Calculated properties

ZrSi2O6 [C2/c], Vac_{Zr} defect by r2SCAN with HSE06 band edges (remark: further charges may be stable) -> ε(+/2+) − E_v 0.48 eV, ε(0/+) − E_v 1.14 eV
BaIr2Zn2B [P4/mmm], iridium-193 Mössbauer spectra by r2SCAN meta-GGA -> Mössbauer quadrupole splitting of iridium -3.82 mm/s, Ir-site V_zz -23.6 ×10²¹ V/m², η of the EFG at Ir 0.54
La2Au3Ge [Fmmm] by r2SCAN meta-GGA -> η of the EFG at Ge 0.20
Cs8Br4Cl3 [C2/m] by r2SCAN+rVV10 -> Cs–Cl nearest-neighbor distance 3.49 Å, Cs–Br nearest-neighbor distance 3.55 Å
Sc2PtZn [P4/mmm] by r2SCAN meta-GGA -> Pt-site V_zz 13.6 ×10²¹ V/m², η of the EFG at Pt 0.00
orthorhombic ZrGeTe4(010)/tetragonal Pb2ZrTiO6(100) [perovskite (110)] by r2SCAN+rVV10 with HSE06 band edges -> hole barrier from the film into the substrate 0.88 eV, electron barrier from the substrate into the film -1.63 eV
Cmcm NbB(001) on Fddd BaAu2P4(001) by r2SCAN+rVV10 with HSE06 band edges (remark: this method failed a lab check: a barrier's change between two metals on one substrate) -> Schottky barrier to the conduction band 0.44 eV, Schottky barrier to the valence band 0.31 eV
MgSnAsP [I2_12_12_1] by r2SCAN+rVV10 -> root-mean-square displacement of Mg along one axis at 298 K 0.117 Å, root-mean-square displacement of Sn along one axis at 298 K 0.100 Å, root-mean-square displacement of As along one axis at 298 K 0.103 Å, root-mean-square displacement of P along one axis at 298 K 0.102 Å
Pd9AuIn2 [P4/mmm], gold-197 Mössbauer spectra by r2SCAN meta-GGA -> Mössbauer quadrupole splitting of gold 0.14 mm/s, Au-site V_zz 1.27 ×10²¹ V/m², η of the EFG at Au 0.00
La2RhAuCd4 [Amm2], gold-197 Mössbauer spectra by r2SCAN meta-GGA -> Mössbauer quadrupole splitting of gold 3.76 mm/s, Au-site V_zz 34.3 ×10²¹ V/m², η of the EFG at Au 0.45
spinel Ni3O4 by r2SCAN+U -> negative of the ratio of the real to the imaginary part of the permittivity at 633 nm 0.09
Y3Ga5O12 [Ia-3d], at 600 K by r2SCAN meta-GGA -> phonon frequency below which 50% of the heat is carried 53 1/cm, phonon frequency below which 90% of the heat is carried 114 1/cm
cubic hafnium vanadate [Pa-3], vanadium antisite on the Hf site, under the most favorable growth conditions for the defect by r2SCAN with HSE06 band edges -> energy of defect formation with the Fermi level at the gap centre 0.03 eV
ZnV2O2F8 [P-1], valence-band holes by HSE06 + SOC (remark: The holes are so heavy that they may hop rather than move in bands, which the calculation assumes) -> thermopower at 600 K for a doping level of 1e+18 cm⁻³ 870 μV K⁻¹, thermopower at 600 K for a doping level of 1e+19 cm⁻³ 671 μV K⁻¹, thermopower at 600 K for a doping level of 1e+20 cm⁻³ 473 μV K⁻¹, thermopower at 600 K for a doping level of 1e+21 cm⁻³ 274 μV K⁻¹
Sr2Cu [C2/m] by r2SCAN+rVV10 -> Cu-site V_zz 3.62 ×10²¹ V/m², η of the EFG at Cu 0.91, absolute value of eQV_zz/h at the copper nucleus 19.2 MHz, highest nuclear quadrupole resonance frequency of copper 10.9 MHz
scheelite-type zirconium(IV) silicate, Nb_{Zr} defect by r2SCAN with HSE06 band edges -> unpaired electron number in the q = -1 state 2